Calculated properties

When a C atom (in C2H5Cl3Ta; bonded to 2 H, C and Ta) of the adsorbed product of the step O-TaCl4* + BEt3 → O-TaEtCl3* + BEt2Cl (earlier: TaCl5 binds at O-H and loses Cl as HCl) on low-cristobalite SiO2 (101) facet terminated by single silanols at 4.9/nm² (coverage 0.61 per nm²) is calculated with r2SCAN on r2SCAN+rVV10 geometries (remark: the product may have lower forms), the Bader charge on C in the ground state is -0.43 e, the QTAIM charge of C in the presence of the core hole, including the hole's charge is -1.23 e and the increase in the adsorbate's Bader electron population with the core hole (an overestimate of the charge transfer) is 0.15.
We ran r2SCAN on r2SCAN+rVV10 geometries on a C atom (bonded to 3 H and N; one of 3 alike) of intact adsorbed NMe3 on a-HfO2 with OH coverage of 6.7 nm⁻² (coverage 0.84 per nm²) (remark: one small patch, and a learned potential made the glass) and found that its Bader charge on C in the ground state is 0.30 e, its QTAIM charge of C in the presence of the core hole, including the hole's charge is -0.80 e and its increase in the adsorbate's Bader electron population with the core hole (an overestimate of the charge transfer) is 0.12.
When a C atom (bonded to H, N and 2 C; one of 2 alike) of intact adsorbed SiH3(NiPr2) on (2×2)-O/Ru(0001) (0.25 ML, hcp hollow) (coverage 0.99 per nm²) is calculated with r2SCAN on r2SCAN+rVV10 geometries (remark: at best metastable, as a reacted form is lower), the Bader charge on C in the ground state is 0.39 e.
We ran r2SCAN on r2SCAN+rVV10 geometries on a C atom (in C11H13Hf; bonded to 3 H and Hf) of reacted HfCp2Me2 (split into C11H13ClHf (with Cl from the slab, with no bond to the surface) and CH3 (on Si)) on dimerized Si(100) (2×1) with a monolayer of Cl, one on each dimer atom (coverage 0.85 per nm²) (remark: other products may be lower) and found that its Bader charge on C in the ground state is -0.38 e, its QTAIM charge of C in the presence of the core hole, including the hole's charge is -1.21 e and its increase in the adsorbate's Bader electron population with the core hole (an overestimate of the charge transfer) is 0.12.
When a C atom (in C3H9Si; bonded to 3 H and Si, and to Mo of the surface; one of 2 alike) of reacted SiMe3Cl (split into C3H9Si (on Mo) and Cl (on Mo)) on bare Mo(110) (coverage 0.89 per nm²) is calculated with r2SCAN on r2SCAN+rVV10 geometries (remark: other products may be lower), the Bader charge on C in the ground state is -0.76 e, the QTAIM charge of C in the presence of the core hole, including the hole's charge is -1.40 e and the increase in the adsorbate's Bader electron population with the core hole (an overestimate of the charge transfer) is 0.59.
We ran r2SCAN on r2SCAN+rVV10 geometries on a C atom (in a molecule with no bond to the surface; bonded to H and 2 C; one of 5 alike) of intact adsorbed aniline on hydroxylated alpha-phase Al2O3 (0001) with 15.3 × 10¹⁴ bridging OH groups per cm² (coverage 0.73 per nm²) and found that its Bader charge on C in the ground state is 0.04 e, its QTAIM charge of C in the presence of the core hole, including the hole's charge is -1.24 e, its increase in the adsorbate's Bader electron population with the core hole (an overestimate of the charge transfer) is 0.07 and its highest minus lowest initial-state C 1s core-level shift (CLS) among like atoms is 0.23 eV.
When a C atom (bonded to 2 H, C and Ga, and to Ti of the surface; one of 2 alike) of intact adsorbed GaEt3 on pristine TiN(100) (coverage 0.86 per nm²) is calculated with r2SCAN on r2SCAN+rVV10 geometries (remark: the hole is probably overscreened in this small cell), the QTAIM charge of C in the presence of the core hole, including the hole's charge is -1.17 e and the increase in the adsorbate's Bader electron population with the core hole (an overestimate of the charge transfer) is 0.39.